First-principles data

At the DFT (r2SCAN) level, the H-Ta pair (H_i–Ta_Hf) in ferroelectric orthorhombic hafnium oxide (charge -2, C1 symmetry, local vibrational mode: the highest of 3) shows a H→D isotope shift of the defect's harmonic vibrational frequency of -548.8 cm^-1 and a harmonic frequency ratio r = ω(H)/ω(D) for deuterium substitution of the defect's hydrogen of 1.406.